First-principles data

r2SCAN gives ZrNbO4 in No. 109 a mass density of 5.54 g/cm³, a cohesive energy of the solid of 7.09 eV atom⁻¹ and a total DOS at the Fermi energy of 0.351 per eV per atom. r2SCAN predicts that Al2N in No. 156 has a ΔEf of -0.95 eV atom⁻¹. r²SCAN+U gives MnGa3O6 in No. 2 a ΔEf of -2.12 eV atom⁻¹. r2SCAN gives Cs5Ca10Br2Cl2F21 in No. 12 a ΔEf of -3.73 eV atom⁻¹. r2SCAN gives MnAl2VS5 in No. 6 a cell volume per atom of 19.8 Å³ per atom. r²SCAN+rVV10 predicts that Zn3NiTe5 in No. 6 (spin polarisation off) has a mass density of 6.14 g/cm³, a cohesive energy of the solid of 2.87 eV atom⁻¹ and a total DOS at the Fermi energy of 0.204 per eV per atom. r2SCAN predicts that Co3Cu5 in No. 166 has a total magnetic moment per atom of 0.23 μB/atom. r2SCAN predicts that mackinawite (FeS) has a ΔEf of -0.55 eV atom⁻¹. In the lab, FeS (pyrrhotite-α) shows a formation enthalpy of -100 kJ/mol (298 K). r2SCAN predicts that the (110) surface of β-Mn-type Mo3Al2C has a surface formation energy of 2.23 J m⁻². r2SCAN gives Mn6PtSi in No. 187 a max. atomic moment of 3.84 μ_B, a saturation magnetization of 0.80 T, an absolute value of the spin polarization at EF of 0.00 % and a ferromagnetic stabilization energy relative to the lowest competing magnetic order of -113 meV per magnetic atom. HSEsol gives Sr2YbSi3O9 in No. 15 a calculated direct gap Eg^dir of 1.87 eV, a mass density of 4.50 g/cm³ and an energy relative to competing phases of 17 meV per atom. r2SCAN predicts that the (011) surface of WOs in No. 51 has a vacuum work function of 4.71 eV.